Computed values

compound, space group, system, functional, result
LaCu₂BiO₂Se₂, P4mm, +1% biaxial strain in the (100) plane, r2SCAN, theoretical electronic band gap 0.3 eV
MgZrCu₄, F4̄3m, -, SevenNet-l3i5 (machine-learned potential), formation energy -0.2 eV/atom